A free-standing wire, 0.43 nm across and running along [0001], of WC (tungsten carbide) [P-6m2] (4 atoms per unit cell, composition W2C2, T = 300 K, transport along the wire axis) was studied in RPBE on rescaled r2SCAN geometries (remark: not checked against measurements; partly reconstructed from the ideal cut; a lower magnetic state may have been missed; another spin state competes), where its conductance in the ballistic limit equals 2.95 G₀, its ballistic conductance per unit cross-sectional area equals 1.53 ×10¹⁵ S/m², its Sharvin conductance per unit area relative to the bulk value equals 6.70, its bulk-normalized conductivity (CRTA, same τ as bulk) equals 7.97 and its percentage of ballistic conductance carried by majority-spin electrons equals 55 %.
Within RPBE on rescaled r2SCAN geometries, a free-standing 1.6 nm diameter [2-1-10] nanowire of Al3Ir [P63/mmc] (56 atoms per repeat, as Al42Ir14, 300 K, current along the wire) (remark: not checked against measurements; partly reconstructed from the ideal cut; a slightly lower magnetic state may exist) is found to have a ballistic conductance at -0.2 eV relative to the Fermi level of 8.87 G₀, a ballistic conductance at -0.1 eV relative to the Fermi level of 7.81 G₀, a ballistic conductance at +0.1 eV relative to the Fermi level of 7.67 G₀ and a ballistic conductance at +0.2 eV relative to the Fermi level of 8.96 G₀.
A free-standing 0.49 nm diameter [2-1-10] nanowire of Pt2Al3 [P-3m1] (5 atoms per repeat, as Al3Pt2, 300 K, current along the wire) was studied in r2SCAN (remark: not checked against measurements; partly reconstructed from the ideal cut), where its conductance in the ballistic limit equals 3.00 G₀, its ballistic conductance per unit cross-sectional area equals 1.23 ×10¹⁵ S/m², its Sharvin conductance per unit area relative to the bulk value equals 2.54 and its bulk-normalized conductivity (CRTA, same τ as bulk) equals 2.72.
A free-standing wire, 0.81 nm across and running along [100], of OsSi (osmium monosilicide) [Pm-3m] (12 atoms per unit cell, composition Os6Si6, T = 300 K, transport along the wire axis) was studied in r2SCAN (remark: not checked against measurements; magnetic here, unlike the bulk, perhaps spuriously; functionals differ widely on its moments; its moments gain little, and may vanish with more k-points), where its ballistic conductance at -0.2 eV relative to the Fermi level equals 5.21 G₀, its ballistic conductance at -0.1 eV relative to the Fermi level equals 5.98 G₀, its ballistic conductance at +0.1 eV relative to the Fermi level equals 5.49 G₀ and its ballistic conductance at +0.2 eV relative to the Fermi level equals 6.31 G₀.
Within PBEsol on rescaled r2SCAN geometries, a free-standing 0.77 nm diameter [010] nanowire of Cu3Al [Pmmn] (with the a axis shorter than b, 20 atoms per repeat, as Al5Cu15, 300 K, current along the wire) (remark: not checked against measurements) is found to have a ballistic conductance at -0.2 eV relative to the Fermi level of 5.64 G₀, a ballistic conductance at -0.1 eV relative to the Fermi level of 5.32 G₀, a ballistic conductance at +0.1 eV relative to the Fermi level of 6.03 G₀ and a ballistic conductance at +0.2 eV relative to the Fermi level of 7.12 G₀.
Within r2SCAN, a free-standing wire, 0.59 nm across and running along [0001], of Al3Ni2 [P-3m1] (10 atoms per unit cell, composition Al6Ni4, T = 300 K, transport along the wire axis) (remark: not checked against measurements; gapped, so only thermal carriers conduct and the value is very unsure) is found to have a conductance in the ballistic limit of 0.534 G₀, a ballistic conductance per unit cross-sectional area of 0.149 ×10¹⁵ S/m², a Sharvin conductance per unit area relative to the bulk value of 0.350 and a bulk-normalized conductivity (CRTA, same τ as bulk) of 0.0948.
Within PBEsol on rescaled r2SCAN geometries, a free-standing 0.74 nm diameter [0001] nanowire of Re [P63/mmc] (13 atoms per repeat, 300 K, current along the wire) (remark: not checked against measurements) is found to have a ballistic conductance at -0.2 eV relative to the Fermi level of 2.36 G₀, a ballistic conductance at -0.1 eV relative to the Fermi level of 3.58 G₀, a ballistic conductance at +0.1 eV relative to the Fermi level of 5.39 G₀ and a ballistic conductance at +0.2 eV relative to the Fermi level of 7.23 G₀.
A free-standing wire, 0.77 nm across and running along [100], of Pt2Si (diplatinum silicide) [I4/mmm] (12 atoms per unit cell, composition Pt8Si4, T = 300 K, transport along the wire axis) was studied in RPBE on rescaled r2SCAN geometries (remark: not checked against measurements), where its ballistic conductance at -0.2 eV relative to the Fermi level equals 2.86 G₀, its ballistic conductance at -0.1 eV relative to the Fermi level equals 1.37 G₀, its ballistic conductance at +0.1 eV relative to the Fermi level equals 1.52 G₀ and its ballistic conductance at +0.2 eV relative to the Fermi level equals 1.14 G₀.
A free-standing wire, 0.42 nm across and running along [10-10], of Ti (titanium) [P6_3/mmc] (periodic cell of 4 atoms, current parallel to the wire, at 300 K) was studied in r2SCAN (remark: not checked against measurements; magnetic here, unlike the bulk, perhaps spuriously; a lower magnetic state may have been missed), where its conductance in the ballistic limit equals 3.01 G₀, its ballistic conductance per unit cross-sectional area equals 1.71 ×10¹⁵ S/m², its Sharvin conductance per unit area relative to the bulk value equals 2.88, its bulk-normalized conductivity (CRTA, same τ as bulk) equals 3.71 and its percentage of ballistic conductance carried by majority-spin electrons equals 66 %.
Within RPBE on rescaled r2SCAN geometries, a free-standing 0.42 nm diameter [110] nanowire of Mo [Im-3m] (4 atoms per repeat, 300 K, current along the wire) (remark: not checked against measurements) is found to have a ballistic conductance at -0.2 eV relative to the Fermi level of 3.99 G₀, a ballistic conductance at -0.1 eV relative to the Fermi level of 4.00 G₀, a ballistic conductance at +0.1 eV relative to the Fermi level of 4.35 G₀ and a ballistic conductance at +0.2 eV relative to the Fermi level of 4.74 G₀.
Within r2SCAN, a free-standing wire, 0.45 nm across and running along [001], of TiSi2 (titanium disilicide) [Cmcm] (4 atoms per unit cell, composition TiSi3, T = 300 K, transport along the wire axis) (remark: not checked against measurements; partly reconstructed from the ideal cut; magnetic here, unlike the bulk, perhaps spuriously) is found to have a conductance in the ballistic limit of 1.96 G₀, a ballistic conductance per unit cross-sectional area of 0.954 ×10¹⁵ S/m², a Sharvin conductance per unit area relative to the bulk value of 2.55, a bulk-normalized conductivity (CRTA, same τ as bulk) of 2.54 and a percentage of ballistic conductance carried by majority-spin electrons of 100 %.
Within RPBE on rescaled r2SCAN geometries, a free-standing wire, 0.43 nm across and running along [001], of Al3Ti (titanium trialuminide) [I4/mmm] (Al3Ti-type (D022), 8 atoms per axial period, composition Al6Ti2, 300 K, transport along the wire) (remark: not checked against measurements; partly reconstructed from the ideal cut) is found to have a conductance in the ballistic limit of 2.00 G₀, a ballistic conductance per unit cross-sectional area of 1.04 ×10¹⁵ S/m², a Sharvin conductance per unit area relative to the bulk value of 2.12, a bulk-normalized conductivity (CRTA, same τ as bulk) of 3.55 and a percentage of ballistic conductance carried by majority-spin electrons of 25 %.
Within PBEsol on rescaled r2SCAN geometries, a free-standing 0.93 nm diameter [001] nanowire of PdSi [Pnma] (28 atoms per repeat, as Pd14Si14, 300 K, current along the wire) (remark: not checked against measurements; partly reconstructed from the ideal cut) is found to have a ballistic conductance at -0.2 eV relative to the Fermi level of 1.97 G₀, a ballistic conductance at -0.1 eV relative to the Fermi level of 1.97 G₀, a ballistic conductance at +0.1 eV relative to the Fermi level of 1.88 G₀ and a ballistic conductance at +0.2 eV relative to the Fermi level of 2.60 G₀.
A free-standing wire, 0.47 nm across and running along [100], of Al3Hf [I4/mmm] (Al3Ti-type (D022), 4 atoms per axial period, composition Al3Hf, 300 K, transport along the wire) was studied in PBEsol on rescaled r2SCAN geometries (remark: not checked against measurements; functionals differ widely on its moments), where its ballistic conductance at -0.2 eV relative to the Fermi level equals 3.75 G₀, its ballistic conductance at -0.1 eV relative to the Fermi level equals 3.65 G₀, its ballistic conductance at +0.1 eV relative to the Fermi level equals 2.68 G₀ and its ballistic conductance at +0.2 eV relative to the Fermi level equals 1.64 G₀.